DFT results

## MgCaO2 in R-3m, +1% biaxial strain in the (11-20) plane
GGA-PBEsol results
atomic volume: 12 A^3/atom

## AlBiLa2O6 in P4/mmm, tetragonal
GGA-PBEsol results
atomic volume: 14 A^3/atom